Q: What does r²SCAN give for the (010) face of Al4 Ga1 P2 Sb3 (Cm, no. 8) (6.2 Å film)?
A: The electron affinity χ is 4.90 eV.